DFT results

NiAl (space group Pm-3m), free-standing 1.07 nm thick (111) film, 13 atomic layers, both faces Al-terminated, with 7.1 Cl atoms/nm² adsorbed in an ordered layer on the top face by r²SCAN (remark: this method missed its lab check on elements' work functions) → WF (avg. of top and bottom faces) 5.45 eV
H/Al(100) with 9.4 H atoms nm⁻² adsorbed on the originally clean surface, periodic surface cell, 1.27 nm² in area by rev-vdW-DF2//r2SCAN+rVV10 (remark: r2SCAN+rVV10 missed its lab check on level shifts) → WF 4.36 eV, shift in work function (ΔΦ) caused by the surface modification -0.08 eV